DFT results

formula; case; functional; remark; result
a-SiO2 with an OH site density of 4.1 sites/nm²; CF3C2H4SH adsorbed, 1.45 nm² cell, gas at 10 Pa; transition-state theory on ωB97M-V//r2SCAN+rVV10; "not checked against measurements; one patch of a glass that a learned potential made; the slab has a lower form"; log10 of the equilibrium site occupancy (fraction of sites) by the intact molecule at 250 °C, neglecting reactions -6.1
a-Al2O3 with an OH site density of 7.2 sites/nm²; "bis(cyclopentadienyl)dihydridomolybdenum adsorbed on a full inhibitor layer of acetic acid (bound by AcOH + OH* → C2H3O2* + H2O; 5.4 per nm²), less one molecule per cell,, 1.11 nm² cell, gas at 10 Pa"; transition-state theory on ωB97M-V//r2SCAN+rVV10; "not checked against measurements; one patch of a glass that a learned potential made; the reference layer relaxed to a lower form; the slab has a lower form; with estimated vibrations"; log10 of the equilibrium site occupancy (fraction of sites) by the intact molecule at 250 °C, neglecting reactions -5.0
a-HfO2 with an OH site density of 6.7 sites/nm²; "methoxo(methyl)bis(methylcyclopentadienyl)hafnium adsorbed on a full inhibitor layer of trimethoxy(propyl)silane (bound by Si(nPr)(OMe)3 + H* → SiC5H13O2* + CH4O; 2.5 per nm²), less one molecule per cell,, 1.19 nm² cell, gas at 10 Pa"; transition-state theory on ωB97M-V//r2SCAN+rVV10; "not checked against measurements; one patch of a glass that a learned potential made; with estimated vibrations"; log10 of the equilibrium site occupancy (fraction of sites) by the intact molecule at 250 °C, neglecting reactions -3.5
clean (0001) facet of Ru; "MoO2Cl2 adsorbed on a full inhibitor layer of acetic acid (bound by AcOH → C2H3O2* + ½ H2; 7.6 per nm²), 1.57 nm² cell, gas at 10 Pa"; transition-state theory on optB88-vdW//r2SCAN+rVV10; "not checked against measurements; the adsorbed precursor is ionized, so this holds only at about one per cell; with estimated vibrations"; log10 of the equilibrium site occupancy (fraction of sites) by the intact molecule at 400 °C, neglecting reactions -7.4
bare W(110); "Mo(CO)6 adsorbed on a full inhibitor layer of trichloro(propyl)silane (bound by Si(nPr)Cl3 → SiC3H7* + 3 Cl*; 1.3 per nm²), 1.48 nm² cell, gas at 10 Pa"; transition-state theory on optB88-vdW//r2SCAN+rVV10; "not checked against measurements; the adsorbed molecule has taken so much charge that it has all but reacted; the inhibitors move aside, over an unknown barrier; with estimated vibrations"; log10 of the equilibrium site occupancy (fraction of sites) by the intact molecule at 250 °C, neglecting reactions 0.0
clean (100) surface of TiN; "RuO4 adsorbed on a full inhibitor layer of CF3COOH (bound by CF3COOH → C2O2F3* + ½ H2; 5.6 per nm²), less one molecule per cell,, 1.78 nm² cell, gas at 10 Pa"; transition-state theory on rev-vdW-DF2//r2SCAN+rVV10; "not checked against measurements; with estimated vibrations"; log10 of the equilibrium site occupancy (fraction of sites) by the intact molecule at 250 °C, neglecting reactions 0.0
clean (111) facet of Cu; "HfCl4 adsorbed on a full inhibitor layer of trichloro(propyl)silane (bound by Si(nPr)Cl3 → SiC3H7Cl2* + Cl*; 2.0 per nm²), less one molecule per cell,, 1.48 nm² cell, gas at 10 Pa"; transition-state theory on r2SCAN+rVV10; "not checked against measurements; with estimated vibrations"; log10 of the equilibrium site occupancy (fraction of sites) by the intact molecule at 250 °C, neglecting reactions 0.0
a-Si3N4 surface bearing 4.3 NH2 groups and 4.3 NH groups per nm²; "tricarbonyl(trimethylenemethane)ruthenium adsorbed on a full inhibitor layer of butanoic acid (bound by nPrCOOH + NH2* → C4H7O2* + NH3; 4.3 per nm²), less one molecule per cell,, 1.16 nm² cell, gas at 10 Pa"; transition-state theory on ωB97M-V//r2SCAN+rVV10; "not checked against measurements; one patch of a glass that a learned potential made; the slab has a lower form; with estimated vibrations"; log10 of the equilibrium site occupancy (fraction of sites) by the intact molecule at 250 °C, neglecting reactions -8.1
hydroxylated monoclinic ZrO2 (-111) surface with a bridging OH density of 4.5 nm⁻²; "tetrakis(dimethylamido)hafnium adsorbed on a full inhibitor layer of butylphosphonic acid (bound by BuPO3H2 + OH* → PC4H10O3* + H2O; 4.5 per nm²), 1.33 nm² cell, gas at 10 Pa"; transition-state theory on HSE06-D3(BJ)//r2SCAN+rVV10; "not checked against measurements; the reference layer relaxed to a lower form; with estimated vibrations"; log10 of the equilibrium site occupancy (fraction of sites) by the intact molecule at 250 °C, neglecting reactions -9.0
clean (110) facet of Mo; "H2 adsorbed on a full inhibitor layer of acetylacetone (enol) (bound by Hacac → C5H7O2* + ½ H2; 3.3 per nm²), 1.54 nm² cell, gas at 10 Pa"; transition-state theory on r2SCAN+rVV10; this method missed its lab check on layers' densities and losses; log10 of the equilibrium site occupancy (fraction of sites) by the intact molecule at 250 °C, neglecting reactions -7.0
amorphous InGaZnO4 with 6.9 OH per nm²; tricarbonyl(trimethylenemethane)ruthenium adsorbed, 1.16 nm² cell, gas at 10 Pa; transition-state theory on HSE06-D3(BJ)//r2SCAN+rVV10; "not checked against measurements; one patch of a glass that a learned potential made; the slab has a lower form"; log10 of the equilibrium site occupancy (fraction of sites) by the intact molecule at 250 °C, neglecting reactions -5.5
amorphous WO3 surface bearing 4.1 OH groups per square nanometer, a model of the native oxide on W metal; "tetrakis(dimethylamido)hafnium adsorbed on a full inhibitor layer of (dimethylamino)trimethylsilane (bound by SiMe3(NMe2) + H* → SiC3H9* + C2H7N; 2.7 per nm²), 1.46 nm² cell, gas at 10 Pa"; transition-state theory on rev-vdW-DF2//r2SCAN+rVV10; "not checked against measurements; one patch of a glass that a learned potential made; with estimated vibrations"; log10 of the equilibrium site occupancy (fraction of sites) by the intact molecule at 250 °C, neglecting reactions -10.7